First-principles data

bare W(110), surface W atom (bonded to 10 W, and to Ga of the adsorbate; level with the adsorbate-free surface's top heavy atom) beside intact adsorbed GaMe3, coverage 0.88 per nm² by RPBE ΔSCF on r2SCAN+rVV10 geometries (remark: its lab check passed, but had no case like this; at best metastable, as a reacted form is lower) => W 4f7/2 BE (vs. E_F, one-point calibration to experiment) 31.10 eV, XPS chemical shift of W 4f7/2 from the substrate component -0.30 eV